Simulation summary

crystal, space group, system, theory, remark, result
GaN, -, "sulfur–vacancy complex (S_{N}–V_{Ga}), N↑ − N↓ equivalent to 1 μB at q = -1 and 0 μB at q = -2", DD-r2SCAN + one-dimensional multiphonon theory with HSE06 coupling, "from an extrapolated curve; other routes probably dominate; such values missed their lab check badly, and real capture can be far faster", "direct NMP hole capture cross section, 300 K, charge state -2 1.9e-21 cm²"
NiAl, Pm3̄m, "stretched along [221], otherwise unconstrained", RPBE, -, true tensile stress σ at ε = 1% 2.14 GPa; true tensile stress σ at ε = 2.5% 5.16 GPa; true tensile stress σ at ε = 5% 9.58 GPa; true tensile stress σ at ε = 7.5% 13.1 GPa
TaAl3, I4/mmm, "D022 structure, in compression along [110], other stresses relaxed", r2SCAN, -, Al–Al distance for the most elongated neighbor pair under 10% compressive strain 2.734 angstrom; Al–Al distance for the most elongated neighbor pair under 12% compressive strain 2.741 angstrom
(111) facet of CdF₂, -, "reaction Cd* + F* + HCOOH(g) → Cd(HCOO)* + HF(g) at a top Cd atom (originally bonded to 7 F), A = 1.50 nm² per surface cell", RPBE//r2SCAN+rVV10, not checked against measurements; a state may be metastable, reaction energy ΔE for taking up the ligand 0.19 eV
stack of two antiparallel HfS₂ monolayers slipping from the AbC AcB to the AbC BaC stacking sequence, -, "compressed along the stacking direction at 1 GPa, stacking written bottom first, anions in caps", rev-vdW-DF2, not checked against measurements, interlayer shear strength 367 MPa
gaseous TeMe(NHtBu), -, name: (tert-butylamido)(methyl)tellurium, ωB97X-D3(BJ), -, Hirshfeld charge of the tellurium atom 0.13 e; Hirshfeld charge of the methyl ligand -0.03 e; Hirshfeld charge on the tert-butylamido ligand -0.10 e
amorphous In-Zn oxide (In:Zn = 2:1), -, "O atom (bonded to 3 In and 1 Zn; 2.87 Å from the defect) (the lower in coupling of 2 such) at interstitial H (charge -1; as H on metal; nearest metals In at 1.8 Å, In at 2.0 Å, Zn at 2.9 Å, Zn at 3.1 Å and In at 3.4 Å)", HSE06 on r2SCAN geometries, such values missed their lab check; a learned potential made the glass; usually not the lowest form at this charge, ¹⁷O quadrupole coupling C_Q (eQV_zz/h) -0.35 MHz
hexagonal La2O3, P-3m1, "Zr on La's site next to interstitial O, charge 0, spin 1/2, about Cs symmetry, nucleus: O with 1 O at 2.12 Å and 5 La at 2.42 to 2.99 Å, with the most spin", r2SCAN on HSE06 geometries, this charge is never the stable one; in a test radical the isotropic part was over 25% off the all-electron value, ¹⁷O A_iso -121 MHz; ¹⁷O dipolar hyperfine coupling T (A∥ = a_iso + 2T) -73.9 MHz
V₂AlC, P6₃/mmc, migration of the tin interstitial, r2SCAN, -, "m_Sn, lowest-energy state 0 Bohr magnetons; ΔV_rel (ground state) 21.3 Å3; minimum Sn-V distance in the ground state 2.72 angstrom; minimum Sn-Al distance in the ground state 2.94 angstrom"
a-InGaZnO₄, -, hydroxyl's O at interstitial H (charge +1), LAK with a full core hole on r2SCAN geometries, such values missed their lab check; a learned potential made the glass; some sites aren't minima in HSE06; some sites include a lasting rearrangement of the glass, "O K-edge XANES onset energy shift with respect to the same atom in the defect-free host, averaged over the 9 sites where the absorber is bonded to 1 In and 1 Ga 1.98 eV; O K-edge XANES onset energy shift with respect to the same atom in the defect-free host, averaged over the 12 sites where the absorber is bonded to 1 In and 2 Zn 2.03 eV"
γ-InSe (R3m) with 2 at.% of the Se sublattice occupied by P (3.4×10^20 cm^-3), -, "bulk vdW solid, neutral dopant array, 3-fold In-coordinated site in the lower half of the layer (z), undoped-host lattice parameters from r2SCAN+rVV10, site point group 3m, SOC off", LAK on r2SCAN+rVV10 geometries, "not checked against measurements; another form is close in energy, and other methods may prefer it", "energy shift of the top of the valence band on doping, with the cores of the host atoms lined up 0.096 eV; fraction of spectral weight preserved at the valence band edge 91 %; projection of the VBM state onto P 7.1 %; E_C(doped) − E_C(undoped) with the host cores aligned 0.038 eV; retained spectral weight at the conduction band minimum (CBM) 99 %; P contribution to the conduction band minimum 0.7 %"
"Si₂Cl₆* → SiCl₂SiCl₃* + Cl* on δ-Ni₂Si(100) (axes b < a < c), Ni termination, 22.9 Ni per nm² precoverage", -, lateral cell area: 1.05 nm², RPBE//rev-vdW-DF2, the saddle is mainly another motion than the bond's breaking; the clean surface's value is doubtful, "coverage-induced shift of the transition-state energy from its clean-surface value, both relative to the gas phase -0.09 eV"
paraguanajuatite (Bi₂Se₃), -, magnesium interstitial (Mgᵢ), HSE06, -, minimum Mg–Se interatomic distance in charge state +2 2.73 angstrom
surface reaction Al(CH₃)₃F(ads) + RuF₄(ads) → Al(CH₃)₂F(ads) + Ru(CH₃)F₄(ads) on Al/Ru-terminated RuAl(110), -, -, optB88-vdW//rev-vdW-DF2, this method puts whole depositions too far uphill; a bond is so stretched that an adsorbate may be little more than its pieces, "reaction energy relative to isolated adsorbed species, without coadsorbate interactions -0.61 eV"
"beryllium and titanium co-doped zinc blende GaN, 4.17 at.% Be and 4.17 at.% Ti on the cation sublattice", -, "zero pressure, one Ga₄₄Be₂Ti₂N₄₈ SQS", HSE06 on r2SCAN+rVV10 geometries, not checked against measurements, "VBM relative to wurtzite, aligned at the anions 0.01 eV; ΔCBM vs. wurtzite, anion alignment -0.21 eV"
H diffusion into the Al-terminated Al₃Ti(110) surface, -, "weakest-bound adatom at 10.0 H/nm² coverage (7 per cell), other adatoms staying on the surface, most stable surface site → most stable site within 2.15 Å below the surface, tunneling neglected", BEEF-vdW + harmonic transition-state theory on rescaled rev-vdW-DF2 geometries and vibrations, not checked against measurements, log10 k (k in s⁻¹) at 200 °C 7.6; log10 k (k in s⁻¹) at 300 °C 8.6; log10 k (k in s⁻¹) at 400 °C 9.3
reaction of adsorbed MoOCl₃ with adsorbed B to give adsorbed MoOCl₂ and adsorbed BCl on Mo(110) pre-covered with 23.2 B atoms per nm², -, lateral cell area: 1.12 nm², r2SCAN+rVV10//rev-vdW-DF2, the same calculation in rev-vdW-DF2 missed its lab check on clean surfaces' barriers, activation energy E_a (reference: reactants adsorbed separately) 1.14 eV
loss of the CH₃CH(CH₃)NC(CH₃)NC(CH₃)CH₃ ligand from Ni(CH₃CH(CH₃)NC(CH₃)NC(CH₃)CH₃)* to give Ni* + CH₃CH(CH₃)NC(CH₃)NC(CH₃)CH₃* on the Al termination of Ni₂Al₃(101̄1), -, -, harmonic transition-state theory on RPBE//rev-vdW-DF2, "the barrier may be far too high, as the top wasn't joined to the reactant; no saddle, as the path falls straight to the products", "log10 of the forward rate coefficient in s⁻¹ at 200 °C 6.1; log10 of the forward rate coefficient in s⁻¹ at 300 °C 7.1; log10 of the forward rate coefficient in s⁻¹ at 400 °C 7.8; 300 °C reverse rate constant per site at unit coverages, log10(k/s⁻¹) 7.4"
RuO₂, P4₂/mnm, "migration of the sulfur interstitial, fast-diffusion direction, little anisotropy, 1 bar S₂ atmosphere, dilute-limit model excluding compound formation", r2SCAN+rVV10 + harmonic transition-state theory on rescaled r2SCAN geometries and vibrations, "not checked against measurements; run without spin, though r2SCAN would give the crystal moments; a lower path may have been missed", log10 permeability in atoms/(m·s) at 100 °C -42.5; log10 permeability in atoms/(m·s) at 400 °C -16.0; log10 permeability in atoms/(m·s) at 800 °C -3.6
"an As dangling bond (backed by one Al, one Ga and one In) near the interface of Al2O3 on As-terminated In0.5Ga0.5As(001)", -, "1.0 Å into the In0.5Ga0.5As from interface 2, the lower As-terminated (001) face of In0.5Ga0.5As against Al2O3, total charge 0, reaction: As• + H2O → As-OH + H", RPBE, "one path at one site in one model; the released atom ends up bonded, not free; an end point may not be fully relaxed; the path dips below its start; not checked against measurements", total-energy change from initial to final state 0.93 eV
3R-MoS2, R3m, Pt on Mo's site, DD-RSH-CAM, -, ZPL of the conduction-band-to-defect transition (initial charge state 0) 0.77 eV; E_rel (e⁻ capture at q = 0) 0.06 eV; emission peak energy for radiative electron capture in charge state 0 0.72 eV; emission linewidth at room temperature for electron capture by the 0 charge state 0.13 eV
decomposition of Si₃H₈* to SiH₃SiH₂SiH₂* + H* on Co/Si-terminated CoSi(100) preloaded with 1.9 (EtCp)/nm², -, lateral cell area: 1.56 nm², RPBE//rev-vdW-DF2, "it may split as it lands; the barrier may be too low, as DFT didn't follow the whole path", "intrinsic activation energy of the surface step, from the adsorbed reactant 0.11 eV"
amorphous SiO₂ surface with Si-CH₃ species at an areal density of 4.1 nm⁻², -, "O atom (in C12H28HfO4; bonded to C and Hf; one of 3 alike) of reacted Hf(OiPr)4 (split into C9H21HfO3 (on O) and C3H7O (on Si)), adsorbate coverage of 0.34 per nm²", r2SCAN on r2SCAN+rVV10 geometries, "one small patch, and a learned potential made the glass; other products may be lower", Bader charge on O in the ground state -1.24 e; Bader charge of O with the core hole (hole charge included) -0.72 e; adsorbate Bader electron gain in the core-hole state (overstates charge transfer) 0.11; max–min spread in initial-state O 1s chemical shifts among like atoms 0.20 eV
"bixbyite-phase Y₂O₃(111) after hydroxylation, with 3.1 OH/nm² in bridging positions", -, "surface Y atom (bonded to 5 O, and to Cl of the adsorbate; 1.2 Å below the adsorbate-free surface's top heavy atom) beside reacted MoO2Cl2 (split into ClMoO2 (on O and Y) and Cl (on Y)), adsorbate coverage of 0.52 per nm²", HSE06 ΔSCF on r2SCAN+rVV10 geometries, "its lab check passed, but had no case like this; its calibration, in a metal, may not carry over; other products may be lower; less sure for a transition metal in a compound", "Y 3d5/2 BE (vs. E_vac of the adsorbate-free surface, one-point calibration to experiment) 160.18 eV"